Simulation summary

ωB97M-V//r²SCAN+rVV10 with a CCSD(T) cluster correction predicts that the etch step (*O)2Si(OH)2 + HF(g) + H2O(g) → (*O)2SiF(OH) + H2O(g) + H2O(g) (HF replacing OH, with H2O as the proton's relay) on hydroxylated α-quartz SiO2(0001) with 9.7 geminal silanols per nm² (1.44 nm² cell) (remark: not checked against measurements) has a pre-reaction coadsorption energy of both molecules, negative when bound of -0.89 eV, an energy of reaction between the separated reactants and the separated products of -0.10 eV, a reaction energy from the separated reactants to the adsorbed products, before desorption of -1.14 eV and an energy change on desorption of both gaseous products of 1.04 eV.

ωB97M-V//r²SCAN+rVV10 predicts that the etch step (*Si)SiH(OH)2 + HF(g) + H2O(g) → *SiH + H2O(g) + SiHF(OH)2(g) (HF breaking the last Si-Si back bond, with H2O as the proton's relay) on Si(111) terminated with one H per outermost Si atom (1.15 nm² cell) (remark: not checked against measurements) has a pre-reaction coadsorption energy of both molecules, negative when bound of -0.97 eV, an energy of reaction between the separated reactants and the separated products of -1.40 eV, a reaction energy from the separated reactants to the adsorbed products, before desorption of -1.92 eV and an energy change on desorption of both gaseous products of 0.52 eV.

r²SCAN+rVV10 gives the etch step (*N)2(*NH)Si(NH2) + HF(g) + NH3(g) → (*N)2(*NH)SiF + NH3(g) + NH3(g) (HF replacing NH2, with NH3 as the proton's relay) on beta-Si3N4 (0001) surface bearing 6.0 NH2 and 6.0 NH per nm² (1.50 nm² cell) (remark: not checked against measurements) a pre-reaction coadsorption energy of both molecules, negative when bound of -1.23 eV and an energy of reaction between the separated reactants and the separated products of -1.04 eV.

HSE06-D3(BJ)//r²SCAN+rVV10 with a ωB97M-V cluster correction gives the etch step (*Ge)2(*GeCl)GeCl + H2O(g) + H2O(g) → (*Ge)2(*GeCl)Ge(OH) + HCl(g) + H2O(g) (H2O replacing Cl, with a second H2O as the proton's relay) on dimerized Ge(100)-(2×1) with one terminal Ge-Cl bond per dimer atom (1.28 nm² cell) (remark: not checked against measurements) a ΔE_ads of the co-adsorbed reactant pair (negative if favorable) of -0.98 eV, a net energy change from isolated reactants to isolated products of 0.57 eV, a reaction energy from separated reactants to adsorbed products of -0.10 eV and a ΔE for desorbing both volatile reaction products of 0.67 eV.

HSE06-D3(BJ)//r²SCAN+rVV10 predicts that the etch step (*Si)2(*SiH)Ge(OH) + H2O(g) + H2O(g) → (*Si)(*SiH)Ge(OH)2 + *SiH + H2O(g) (H2O breaking the Ge-Si back bond, with a second H2O as the proton's relay) on Si0.5Ge0.5(100)-(2×1), with one H on each dimer atom (at the Ge that starts bonded to O at 1.81, Si at 2.40, Si at 2.41 and Si at 2.46 Å, whose 2.41 Å bond breaks, 1.22 nm² cell) (remark: not checked against measurements; one random arrangement of the alloy) has a ΔE_ads of the co-adsorbed reactant pair (negative if favorable) of -0.90 eV, a net energy change from isolated reactants to isolated products of 0.45 eV, a reaction energy from separated reactants to adsorbed products of -0.01 eV and an energy required to desorb the volatile reaction product of 0.46 eV.